Crystal, Symmetry, Case, Theory, Substitution energy E_sub [eV]
orthorhombic MgVO3, "Cmcm, #63", "Ti dopant on a vanadium site, 1 out of 6", DFT-PBEsol, -1.99
monoclinic SnGe5C2, "Cm, #8", "N dopant on a C site (next to 2 Ge and 2 Sn), 1 out of 8", PET-MAD-S 1.6 (machine-learned potential), -0.55